DFT results

formula; case; method; remark; Bader charge on the ruthenium (Ru) atom at the migration transition state [e]; total magnetization at the diffusion saddle point [μ_B]; closest-atom distance from Ru in the transition-state configuration for migration [angstrom]; strain energy of the amorphous host at the migration saddle point [eV]
ruthenium interstitial in amorphous Y2O3; q = 0 e, averaged over the simulation cells; r²SCAN; a learned potential made the glass; 0.12; 0.0; 2.15; 0.85